Simulation summary

With DFT-r2SCAN, we obtain for Yb2MnSe4 (I41/amd) (remark: 4f moments left out) a density of states N(E) averaged over approximately E_F ± 0.4 eV of 0.001 states/eV per atom and a largest atomic spin magnetic moment of 4.430 μB.
With DFT-HSE06, we obtain for Fe6SiGe2 (P-62m) (remark: doubtful: it includes the strain energy of another functional's geometry) an E_form of 0.0 eV atom⁻¹.
With SG4, we obtain for BaOSSr (I-4m2) an average electronic part of the relative permittivity of 4.696 and a directionally averaged long-wavelength refractive index of 2.167.
Calculations on a neutral nitrogen-on-phosphorus antisite (N(P)) (site 1 of 2) in Al2In2NP3 (Pmm2) (32-atom host supercell) with HSE03 yield a calculated largest energy gap near the Fermi level of 0.536 eV and a calculated energy of the lowest unoccupied state relative to the highest occupied state of 0.536 eV.
Calculations on lithium incorporated on the silver sublattice (Li(Ag)) in Ag2CaIn5 (Immm) (substitution level 1/6) with DFT-HSE06 yield a density of states N(E) averaged over approximately E_F ± 0.4 eV of 0.277 states/eV per atom.
With DFT-PBEsol, we obtain for MgCd2ZnO4 (Cm) a K_0 of 115 GPa.
With DFT-r2SCAN, we obtain for AlAs2B3P2 (P3m1) a unit-cell edge length a of 3.403 angstrom and a c lattice constant of 11.66 angstrom.
Calculations on a neutral Zn interstitial in SrZn3Ga (I4mm) (25-atom cell, from the pure elements) with DFT-HSE06 (remark: doubtful: it includes the strain energy of another functional's geometry) yield a formation energy E_f of 1.4 eV.